Simulation summary

Compound	Space group	System	Functional	Remark	Result
GeSi12C3	P1	-	r2SCAN	-	electronic DOS in a window of about ±0.4 eV centered on the Fermi energy 0.102 states/eV per atom
Mn3Cr5Fe3Si5	R3m	-	PBEsol	doubtful	ΔHf -0.30 eV/atom
Nb2Fe	I4/mmm	-	PBEsol	-	lattice parameter a 3.109 Å; lattice parameter c 9.461 Å
MgTaIrZn	F-43m	(110) surface, 17.7 Å film	HSE06	-	calculated band gap 0.00 eV
alpha-PbO2(010) surface	-	slab thickness = 11.9 Å	PBEsol	-	electron affinity χ 7.08 eV
Mo2CoNi(100) surface	I4/mmm	slab thickness = 3.7 Å	PBEsol+SOC	-	work function 4.46 eV
TiPdGe	P-62m	Pb_Ge (next to 6 Pd and 3 Ti), 16.7% Pb substitution	PBEsol	doubtful: the average over energy may be far from the value at the Fermi level itself, and can even change the other way	electronic DOS in a window of about ±0.4 eV centered on the Fermi energy 0.646 states/eV per atom
Y2MnS4	Fd-3m	-	r2SCAN	-	calculated band gap 1.24 eV
Ga2BAs2Sb(100) surface	Imm2	slab thickness = 5.8 Å	HSEsol+SOC	doubtful: it includes the strain energy of another functional's geometry	specific surface energy 0.87 J/m²
FeAlGe	P42/mmc	Cu_Fe, 1 in every 8 substituted	HSE06	-	energy of substitution -0.62 eV
TiNbMo4Ru2(10-10) surface	R-3m	slab thickness = 3.8 Å	HSE12s	-	calculated band gap 0.00 eV
Zr2FePtSb2	I-42d	Fe_i^{0}, calculated in a cell of 24 atoms	r2SCAN	doubtful	greatest distance moved by any host atom 0.074 Å
PbZnTe2	-	v_Zn^{0} in a sheet, relative to the pure elements, supercell of 36 atoms	PBEsol+D3	doubtful: it includes the strain energy of another functional's geometry	E_f 0.98 eV
Ir2Ni3(10-11) surface	R-3m	slab thickness = 6.8 Å	LDA	doubtful: it includes the strain energy of another functional's geometry	specific surface energy 3.38 J/m²
PbSn2Te3(010) surface	Immm	slab thickness = 6.3 Å	HSE06	-	calculated min. direct gap 1.165 eV
BaSbAsO6	P312	-	MACE-MPA-0 (machine-learned potential)	-	volume 15.2 Å³ per atom